{"formula": "θ-TaN(0001) with a full layer of NH in the next N sites and adsorbed BF3", "case": "intact molecule, surface coverage 1.12 nm^-2", "xc": "vdW-DF2", "remark": "an idealized termination; a bond of the surface opens", "minimum B-N distance between adsorbate B and surface N [Å]": 1.56}